Calculated properties

AuCuIn2 in P-3m1, (10-10) surface, 7.3 Å film by PET-OMat-S (machine-learned potential) → surface energy γ 0.55 J/m²
paraelectric antimony sulfoiodide in Pnma, #62, neutral S monovacancy, vs. pure elements, 24 atoms/cell by rev-vdW-DF2 → E_form 1.58 eV
monoclinic ordered Mg₀.₄Zn₀.₆O in Cm, #8 by MACE-MPA-0 (machine-learned potential) → volume 12.3 Å3/atom
nickel, (110) slab, roughly 9 Å in thickness, outermost Ni sites occupied by Co by PBE → work function φ 4.37 eV
orthorhombic Cd₂MgS₃ (010) in Imm2, #44, t_film = 18.4 Å by HSE06@PBE → calculated electronic band gap 2.83 eV
triclinic ordered In₂Te₁.₅S₁.₅ in P1, #1 by PBEsol → average distance from Te to its 2 nearest neighbors 2.813 Å
cubic Si₇C in P4̄3m, #215 by rSCAN → electronic DOS in a window of about ±0.4 eV centered on the Fermi energy 0.053 states/eV per atom
zinc-blende iron mononitride by AM05 → electronic DOS in a window of about ±0.2 eV centered on the Fermi energy 0.644 states/eV per atom, Fermi-surface average of v_F 3.725 10⁵ m/s